First-principles data

Mg₂Ti₅C₃ (R3̄m) was studied in r2SCAN, where its interband ε2 (3 eV) equals 14 and its interband ε2 (5 eV) equals 8.3.

Within r2SCAN+rVV10, Ba3SiS5 (Pnma) is found to have a hole mass (along a) of 2.3 m_e, a hole mass (along b) of 5.0 m_e and a hole mass (along c) of 5.7 m_e.

Within r2SCAN, Y₅Ru₂Au (I4/mcm) is found to have a states at the Fermi level per eV per atom of its element (Y 4d) of 0.82, a states at the Fermi level per eV per atom of its element (Ru 4d) of 0.33 and a states at the Fermi level per eV per atom of its element (Au 5d) of 0.056.

Within r2SCAN, FeRh₄Zn₂Si (P4/mmm) is found to have a volume of 13.0 Å³/atom.

BaCa₂Ag₂ (P2₁/m) was studied in r2SCAN, where its elastic constant (C46) equals 0.3 GPa.

Pt₅AlSi (P4/mmm) was studied in r2SCAN, where its bulk modulus equals 237 GPa.

LaZr₂ (Cmcm) was studied in r2SCAN, where its permittivity at 633 nm (ε1) equals -8.9 and its permittivity at 633 nm (ε2) equals 26.

AuTaTe5 (Cmcm) was studied in r2SCAN+rVV10, where its colour CIELAB (L*) equals 74, its colour CIELAB (a*) equals 1, its colour CIELAB (b*) equals 10 and its colour CIELAB (C*) equals 10.

Within r2SCAN, ordered Mn₅Ge₁.₅Si₁.₅ (P6̄2m) is found to have a resistivity times mean free path along worst axis of 27.2 ×10⁻¹⁶ Ω m² and a spin polarisation of current of 63 %.

Within r2SCAN, Na₂ZnSbH (P2₁/m) is found to have a nearest neighbours (Zn–H) of 1.63 Å, a nearest neighbours (Na–H) of 2.25 Å and a nearest neighbours (Zn–Sb) of 2.60 Å.

RbAg₂AsCl₈ (P1̄) was studied in r2SCAN+rVV10, where its field gradient Vzz (As) equals 2.83 ×10²¹ V/m², its field gradient's asymmetry (As) equals 0.57, its quadrupole coupling size (As) equals 21.3 MHz and its highest NQR line (As) equals 11.2 MHz.

C₁₆H₁₂Cl₃NO₃ (P1̄) was studied in r2SCAN + SOC, where its valence spin splitting equals 0.00 meV, its valence spin splitting coefficient α equals 0.00 eV Å, its conduction spin splitting equals 0.00 meV and its conduction spin splitting coefficient α equals 0.00 eV Å.